compound  system  theory  remark  Q_Bader of Ta (ground state) [e]  final-state Bader charge of Ta, including the core-hole charge [e]  number of electrons gained by the adsorbate on core-hole formation from Bader analysis, which overestimates the charge transfer
α-cristobalite SiO2(101) with 4.9 single silanols per nm²  Ta atom (in Cl3HOTa; bonded to O and 3 Cl, and to 2 O of the surface) of the adsorbed product of the step O-TaCl4* + H2O → O-TaCl3(OH)* + HCl (earlier: TaCl5 binds at O-H and loses Cl as HCl), coverage 0.61 per nm²  r²SCAN on r²SCAN+rVV10 geometries  the product may have lower forms  2.75  2.53  0.36